Crystal, Case, Theory, Remark, Result
"fluorinated wurtzite ZnO(10-10), with 11.9 F per nm²", "top Zn atom (originally bonded to 4 F and 1 O) carrying 2 CF3COO (the surface has 2 F fewer), 1.34 nm² cell", r²SCAN+rVV10, "the surface is metastable, as it has a lower form", Bader charge of the Zn atom 1.42 e; total Bader charge of the ligands -1.45 e; outward displacement of the Zn atom 1.55 Å; length of the Zn atom's shortest bond to the surface 1.90 Å; number of the Zn atom's remaining bonds to the surface 2
(100) face of ZnCl₂ in the δ phase, "top Zn atom (originally bonded to 4 Cl), 1.82 nm² slab cell", r²SCAN+rVV10, -, Bader charge of the Zn atom 1.19 e; length of the Zn atom's shortest bond to the surface 2.27 Å
ZnF₂ (110), "top Zn atom (originally bonded to 5 F) carrying 1 NMe2 (the surface has 1 F fewer), 1.65 nm² slab cell", r²SCAN+rVV10, -, Bader charge of the Zn atom 1.39 e; total Bader charge of the ligands -0.40 e; outward displacement of the Zn atom 0.09 Å; length of the Zn atom's shortest bond to the surface 1.99 Å; number of the Zn atom's remaining bonds to the surface 4